Calculated properties

4H-SiC [P63mc], S on C's site, 4H polytype, hexagonal (h) C site, neutral by r²SCAN + T-matrix (remark: not checked against measurements) => lowest resonance frequency in phonon scattering from the phase shifts, including broad resonances 7.8 THz
AsGa, point defect Pd_Ga, charge state -1 by HSE06 (partly with r²SCAN force constants) + T-matrix (remark: not checked against measurements; the defect's scattering is probably a little low; a charged defect's resonance can depend on the cell's size; rough, as its electronic state depends on the k-points; rough, as an atom is too loosely held to be harmonic; the force constants are rough) => lowest resonance frequency in phonon scattering from the phase shifts, including broad resonances 0.74 THz
GaInO4Zn [R3m, no. 160], point defect Sr_In, modeled as ordered, charge state q = -1 by HSE06 (partly with r²SCAN force constants) + T-matrix (remark: not checked against measurements; the defect's scattering is probably a little low; a charged defect's resonance can depend on the cell's size; the real, disordered material conducts heat much less well) => lowest resonance frequency in phonon scattering from the phase shifts, including broad resonances 2.1 THz